formula; space group; functional; remark; result
cubic Zr3Y; Pm-3m; GGA-PBE; -; wavenumber of the lowest-lying optical phonon at the Brillouin zone centre (negative if imaginary) 95.80 cm⁻¹
rhombohedral Ni3Pd; R-3m; SCAN; doubtful: it includes the strain energy of another functional's geometry; E_form 0.1 eV per atom